CH3OH* dissociation into CH3* and OH* on O-precovered Mo(110) (10.7 O/nm²), supercell area of 1.12 nm² by rev-vdW-DF2 (remark: this method missed its lab check on clean surfaces' barriers; the layer has a lower arrangement that the search missed) -> activation barrier relative to the adsorbed reactant 1.34 eV, Ea,rev (from separately adsorbed products) 2.71 eV, ETS relative to the gas-phase reactant 0.31 eV, change in transition-state energy from the clean surface, with both energies relative to the gas 0.12 eV
the reaction BOC(CH3)(CHC(CH3)(O))* → acac* + B* on Ir(100), acac: acetylacetonate by optB88-vdW//rev-vdW-DF2 (remark: the same calculation in rev-vdW-DF2 missed its lab check; the barrier may be too low, as DFT didn't follow the whole path) -> activation barrier relative to the adsorbed reactant 1.19 eV
surface reaction RhCl(CO)2_ads → Rh(CO)2_ads + Cl_ads on Rh(111) with 5.0 × 10¹⁴ cm⁻² of preadsorbed C2H5, supercell area of 1.01 nm² by r²SCAN+rVV10//rev-vdW-DF2 (remark: the same calculation in rev-vdW-DF2 missed its lab check on clean surfaces' barriers; the layer rearranges into a higher form than its reference, and a lower one may exist; the slab's lower magnetic state isn't used) -> activation barrier relative to the adsorbed reactant 0.15 eV
reaction Ru(Me-amd)(CO)* → Ru(CO)* + Me-amd* on Ru(10-15) precovered with 11.8 O per nm², 1.35 nm² cell, Me-amd: N,N'-dimethylacetamidinate by optB88-vdW//rev-vdW-DF2 (remark: the same calculation in rev-vdW-DF2 missed its lab check on clean surfaces' barriers; the saddle has no imaginary mode on a rigid slab; the search may have missed a lower arrangement of the layer; DFT didn't follow the whole path) -> activation barrier relative to the adsorbed reactant 1.34 eV
the reaction N(CH3)2* → CH3NCH2* + H* on Al-terminated NiAl(100) by RPBE//rev-vdW-DF2 (remark: the barrier may be too low, as DFT didn't follow the whole path) -> activation barrier relative to the adsorbed reactant 0.82 eV
reaction AlH2(N(CH3)2)* → AlH(N(CH3)2)* + H* on Al/Cu-terminated η2-CuAl(001) (axes b < c < a) by r²SCAN+rVV10//rev-vdW-DF2 (remark: the same calculation in rev-vdW-DF2 missed its lab check) -> activation barrier relative to the adsorbed reactant 0.69 eV, ETS relative to the gas-phase reactant -2.21 eV